Calculated properties

DD-PBE0 on HSE06 geometries predicts that a pair made of copper incorporated on the zinc sublattice and sulfur incorporated on the oxygen sublattice (CuZn–SO) in ZnO (zinc(II) oxide) (charge 0, spin 1/2, about Cs symmetry, nucleus: O with 1 Cu at 1.91 Å and 3 Zn at 1.96 to 1.98 Å, 1.91 Å from the atom with the most spin, mean of 2 alike) has a ¹⁷O A_iso of -21.8 MHz, an A_dip(¹⁷O) (A∥ = A_iso + 2A_dip) of -12.6 MHz, a ¹⁷O quadrupole coupling constant of 0.73 MHz and a Voronoi atomic spin population ρ of 0.069 electrons.
binary-encounter-Bethe (BEB) theory on G0W0 levels//ωB97X-D3(BJ) gives gaseous AlMe(SMe) (name: (methanethiolato)(methyl)aluminium) (remark: this method missed its lab check) a maximum total electron-impact ionization cross section of 14.4 Å².
PBEsol ΔSCF on HSE06 geometries gives a Si atom (bonded to 1 H at 1.62 Å, 2 Si at 2.33 to 2.34 Å and 2 Ge at 2.37 to 2.58 Å; bonded to the added H; 8.9 Å into the Si0.5Ge0.5 from the interface) at interstitial H (charge -1; 7.9 Å into the Si0.5Ge0.5 from the interface) in a stack of SiO2/strained-Si0.5Ge0.5(001) (in-plane lattice constant of Si) (remark: atoms' shifts narrowly missed their lab check; one small model of the interface; the alloy is an ordered stand-in; the frozen core made Si's shifts 12% too large in test molecules) an EB(Si 2p, with defect) − EB(Si 2p, same atom without defect) of -0.42 eV, a Si 2p core-level shift in the initial-state approximation, with respect to the same atom in the absence of the defect of -0.47 eV and a Si 2p chemical shift due to final-state effects, relative to the same atom in the defect-free system of 0.05 eV.
ωB97M-V/SMD//B3LYP-D4 predicts that HF2⁻-induced Ge–Ge cleavage of GeH2(GeH3)-GeH3 in water (cluster model for Ge) (explicit solvation by 2 extra waters, 1 molar etchant, direct channel, not via an adduct) (remark: this method missed its lab check) has a relative electronic energy of the pre-reactive complex (separated reactants set to zero) of -19.8 kJ mol⁻¹, an electronic energy of the transition state relative to the separated reactants (2 Ge-F bonds form, Ge-Ge breaks and H transfer) of 103.4 kJ/mol and an electronic energy of the post-reaction complex with respect to the separated reactants of -11.6 kJ mol⁻¹.
rev-vdW-DF2 predicts that the Si-terminated TaSi2(10-12) slab with Zr substituted at one Si site 4.2 Å below the surface (remark: this method missed its lab check on pure metals) has a substitutional formation energy E_form (Zr supplied by solid zirconium, Si removed to solid silicon) of 1.72 eV.
ωB97M-V//ωB97X-D3(BJ) gives the gas-phase dissociation Hf(NHtBu)(OMe)3 → Hf(NHtBu)(OMe)2 + OCH3 (remark: not checked against measurements) a bond dissociation energy (BDE) at 0 K of 5.14 eV.
DLPNO-CCSD(T)/CBS//B3LYP-D4 plus ωB97M-V/SMD solvation predicts that the aqueous cleavage of the Si-N bond of Si(NH2)2(OH)-NH2 (a cluster model of silicon nitride) by F⁻ (3 further explicit waters, etchant at 1 mol/L, associative path) (remark: this method missed its lab check; in ωB97M-V/SMD it lies below a neighboring minimum, so is no barrier from that side) has a free energy of the third activated complex (H transfer) relative to the sum of the individual reactant free energies at 25 °C of 35.1 kJ mol⁻¹ and a Gibbs free energy of the fourth transition state (Si-N bond cleavage) relative to the separated reactants at 25 °C of 32.3 kJ mol⁻¹.
r2SCAN+rVV10 predicts that the etch step (*Ge)GeCl3 + HCl(g) → *GeH + GeCl4(g) (HCl breaking the last Ge-Ge back bond) on Ge(111), with one H on each top Ge atom (1.25 nm² cell) has a change in outward dipole moment per cell from the initial surface to the transition state of -0.16 e Å, a Hirshfeld atomic charge q(Cl) of the reacting atom at the TS of -0.20 e, a Hirshfeld atomic charge q(H) of the reacting atom at the TS of -0.02 e and a change in perpendicular dipole moment per cell from the starting surface to the end of the step (positive towards the vacuum, any evolved gas removed) of 0.45 e Å.
RPBE-D3//r2SCAN+rVV10 predicts that SiMe4 adsorbed on bare GaN(10-10) (coverage 1.01 per nm², intact) (remark: not checked against measurements) has an adsorption energy (negative if bound) of -0.63 eV.
r2SCAN predicts that a pair made of lanthanum incorporated on the calcium sublattice and lanthanum incorporated on the calcium sublattice (LaCa–LaCa) in alpha-calcium fluoride (ground-state configuration in each charge state) (remark: the spin is unsure; not checked against measurements) has a relaxation volume in charge state 0 of 24.3 Å³.
r2SCAN+rVV10//rev-vdW-DF2 gives the reaction Ru(acac)2(CO)2* → Ru(acac)2(CO)* + CO* on Ru(0001) precovered with 4.4 C2H5 per nm² (1.59 nm² cell, acac: acetylacetonate) (remark: the same calculation in rev-vdW-DF2 missed its lab check on clean surfaces' barriers; the layer rearranges into a higher form than its reference, and a lower one may exist; the search may have missed a lower arrangement of the layer; any barrier to entering the layer is left out) a saddle-point energy with respect to the gaseous reactant of -1.67 eV.
r2SCAN+rVV10 gives Ti(NMe2)4 adsorbed on bare rutile SnO2(110) (molecularly adsorbed at 0.78 per nm²) (remark: at best metastable, as a reacted form is lower in r2SCAN+rVV10) a net atoms-in-molecules (Bader) charge on the adsorbate of 0.36 e and a shift in the local vacuum level above the surface upon adsorption of -2.19 eV.